Formula  Space group  Theory  Lowest Γ-point optical phonon frequency from a machine-learned potential (negative if imaginary) [cm⁻¹]  Highest Γ-point phonon frequency without LO-TO splitting (machine-learning potential) [cm⁻¹]  Lowest phonon frequency at cell-doubling wavevectors from a machine-learning potential (negative if imaginary) [cm⁻¹]  Largest imaginary phonon frequency from a machine-learning potential (given as negative, 0 if none) [cm⁻¹]  MLIP maximum phonon frequency [cm⁻¹]
LuIn<sub>6</sub>P<sub>7</sub>S<sub>28</sub>  I-4  a learned potential, harmonic, on a structure that the potential relaxed and DFT didn't  20  583  -23  -23  599